Simulation summary

| Formula | System | Method | Remark | G(product complex) − G(separated reactants) at 25 °C [kJ mol⁻¹] |
|---|---|---|---|---|
| the aqueous cleavage of the B-F bond of [B(OH)3-F]⁻ by water (helped by HF) | 3 further explicit waters, etchant at 1 mol/L, dissociative path | ωB97M-V/SMD//B3LYP-D4 | this method missed its lab check | 28.9 |
| HF2⁻ attack on a Sc(OH)2(H2O)-NHSc(OH)2(H2O) cluster representing ScN with Sc–N bond rupture in aqueous medium | pathway with the entering group first bound to the metal, at 1 M etchant with 3 more explicit waters | PBE0-D3(BJ)/SMD//B3LYP-D4 | this method missed its lab check; includes the metal's uptake of water; the metal may hold too few waters; forms with a further bridge, which can be much lower, were left out | -143.8 |
| Si–Si bond cleavage in the SiGe cluster model SiH2(OH)-Si(GeH3)3 by HF2⁻ in aqueous solution | 3 extra explicit H2O, [etchant] = 1 M, associative pathway | PBE0-D3(BJ)/SMD//B3LYP-D4 | this method missed its lab check | -64.1 |
| cleavage of the Ge–O bond by H2O2 (O–O bond retained) in water for the GeCl(OH)2-OGeH3 cluster model of GeO2 | 3 extra explicit H2O, [etchant] = 1 M, associative pathway | ωB97M-V/SMD//B3LYP-D4 | this method missed its lab check | 42.2 |
| water-induced silicon–oxygen bond rupture in a cluster model of P2O5–SiO2 glass, SiF3-OPO(OH)2, in aqueous media | 3 additional explicit water molecules, pure water, associative mechanism | ωB97M-V/C-PCM//B3LYP-D4 | this method missed its lab check | -31.6 |
| the aqueous cleavage of the Si-Ge bond of SiHF2-GeH3 (a cluster model of SiGe) by HF2⁻ | 3 further explicit waters, etchant at 1 mol/L, associative path | ωB97M-V/C-PCM//B3LYP-D4 | this method missed its lab check | -125.5 |
| aqueous cleavage of the Si-O bond of Si(OH)3-OSi(OH)3 (a cluster model of SiO2) by water (helped by NH4⁺) | 3 extra explicit H2O, [etchant] = 1 M, associative pathway | ωB97M-V/C-PCM//B3LYP-D4 | this method missed its lab check | 27.6 |
| cleavage of the Si–O bond by H2O2 (O–O bond retained) in water for the Si(OH)F2-OSiH3 cluster model of SiO2 | 3 extra explicit H2O, [etchant] = 1 M, associative pathway | LC-ωPBE-D3(BJ)/SMD//B3LYP-D4 | this method missed its lab check | 56.5 |
| the aqueous cleavage of the Si-O bond of Si(OH)F2-OSiH3 (a cluster model of SiO2) by H3PO4 with H3O⁺ | 3 further explicit waters, etchant at 1 mol/L, its parts already together, associative path | LC-ωPBE-D3(BJ)/SMD//B3LYP-D4 | this method missed its lab check | 36.5 |
| aqueous cleavage of the Si-O bond of Si(OH)2-O in the ring Si(OH)2O(SiH2O)4 (a cluster model of SiO2) by HF2⁻ | 3 extra explicit H2O, [etchant] = 1 M, associative pathway | PBE0-D3(BJ)/SMD//B3LYP-D4 | this method missed its lab check | 5.8 |
| Si-Si scission by OH⁻(aq) (Si model cluster: Si(OH)3-SiH3) | 3 extra explicit H2O, [etchant] = 1 M, associative pathway | ωB97M-V/C-PCM//B3LYP-D4 | this method missed its lab check | -121.2 |
| Si–N bond-breaking reaction between H2PO4⁻ and a cluster mimicking silicon nitride (Si(NH2)3-N(SiH3)2) under aqueous conditions | 3 extra explicit H2O, [etchant] = 1 M, associative pathway | PBE0-D3(BJ)/SMD//B3LYP-D4 | this method missed its lab check | -66.7 |
| Si–N bond-breaking reaction between HF2⁻ and a cluster mimicking silicon nitride (Si(OH)2F-NHSiH3) under aqueous conditions | 3 extra explicit H2O, [etchant] = 1 M, associative pathway | ωB97M-V/C-PCM//B3LYP-D4 | this method missed its lab check | -38.9 |
| Si–N bond-breaking reaction between HF2⁻ and a cluster mimicking silicon nitride (Si(NHSiH3)2(OH)-NHSiH3) under aqueous conditions | 3 extra explicit H2O, [etchant] = 1 M, associative pathway | ωB97M-V/SMD//B3LYP-D4 | this method missed its lab check | -38.9 |
| wet-etch step in which HF in water breaks the Si-O bond of Si(OH)3-OGe(OH)3 (cluster model of the oxide formed on SiGe) | 3 extra explicit H2O, [etchant] = 1 M, associative pathway | ωB97M-V/SMD//B3LYP-D4 | this method missed its lab check | -1.9 |
| Si-Si bond cleavage in Si(OH)3-SiH3 (a cluster model of silicon) by F⁻ in aqueous solution | 2 extra explicit H2O, [etchant] = 1 M, associative pathway | ωB97M-V/C-PCM//B3LYP-D4 | this method missed its lab check | -91.6 |
| the aqueous cleavage of the Si-O bond of Si(OH)3-OZr(OH)3 (a cluster model of a silicate of Zr) by HF2⁻ | 3 further explicit waters, etchant at 1 mol/L, associative path | ωB97M-V/C-PCM//B3LYP-D4 | this method missed its lab check; includes the metal's uptake of water; the metal may hold too few waters; forms with a further bridge, which can be much lower, were left out | -61.9 |
| aqueous cleavage of the Si-N bond of Si(OH)3-NHSiH3 (a cluster model of silicon nitride) by NH2OH (by its O) | 3 extra explicit H2O, [etchant] = 1 M, associative pathway | r²SCAN-D4/SMD//B3LYP-D4 | this method missed its lab check | -9.2 |
| aqueous cleavage of the Si-N bond of SiCl(OH)2-NHSiH3 (a cluster model of nitride with leftover Cl) by acid hydrolysis with H3O⁺ | 3 extra explicit H2O, [etchant] = 1 M, associative pathway | LC-ωPBE-D3(BJ)/SMD//B3LYP-D4 | this method missed its lab check | -23.0 |
| neutral Si–N hydrolysis of Si(NHSiH3)2F-NHSiH3 (Si3N4 cluster model) in water | 3 additional explicit water molecules, pure water, associative mechanism | r²SCAN-D4/SMD//B3LYP-D4 | this method missed its lab check | -31.5 |
| acidic Si–N hydrolysis (cluster: Si(CH3)2(NH2)-NHSiH3, model for: SiCN, etchant: aq. H3O⁺) | 3 extra explicit H2O, [etchant] = 1 M, associative pathway | ωB97M-V/C-PCM//B3LYP-D4 | this method missed its lab check | -62.9 |
| the aqueous cleavage of the Si-N bond of Si(NHSiH3)2(NH2)-NHSiH3 (a cluster model of silicon nitride) by HF | 3 further explicit waters, etchant at 1 mol/L, associative path | ωB97M-V/C-PCM//B3LYP-D4 | this method missed its lab check | -68.9 |
| the aqueous cleavage of the Si-Si bond of SiH2(SiH3)-SiH3 (a cluster model of silicon) by water (helped by NH3) | 3 further explicit waters, etchant at 1 mol/L, associative path | LC-ωPBE-D3(BJ)/SMD//B3LYP-D4 | this method missed its lab check | -33.7 |
| cleavage of the Si-N bond in Si(NH2)2(OH)-NHSiH3 (a Si3N4 model cluster) by aqueous F⁻ | 3 extra explicit H2O, [etchant] = 1 M, associative pathway | DLPNO-CCSD(T)/CBS//B3LYP-D4 plus ωB97M-V/SMD solvation | this method missed its lab check | 15.5 |